According to transition-state theory with Eckart tunneling on ωB97M-V//ωB97X-D3(BJ), the silyl-transfer reaction AlH(CH3)2 + SiH2Cl2 → Al(SiHCl2)(CH3)2 + H2 in the gas phase (remark: not checked against measurements) has a log10 of the per-collision reaction probability at 100 °C in the high-pressure limit of -19.9, a log10 of the per-collision reaction probability at 200 °C in the high-pressure limit of -16.9, a log10 of the per-collision reaction probability at 300 °C in the high-pressure limit of -14.9 and a log10 of the per-collision reaction probability at 400 °C in the high-pressure limit of -13.5.